Computed values

Task: estimate the r²SCAN + SOC result for calcium yttrium gallium telluride (Ca2YGaTe5) (Cmc21, #36).
Answer: hole-band spin splitting 0.00 meV, valence-band spin-splitting coefficient α 0.09 eV Å, energy separation of the spin-split conduction bands 16 meV and CB spin-splitting coefficient α 0.79 eV Å

Task: estimate the r²SCAN+rVV10 result for C5H6CoO4 (P2/c, #13).
Answer: second-order elastic constant C11 43.0 GPa, second-order elastic constant C12 14.3 GPa, second-order elastic constant C13 18.1 GPa, second-order elastic constant C22 40.4 GPa, second-order elastic constant C23 5.9 GPa and second-order elastic constant C33 28.1 GPa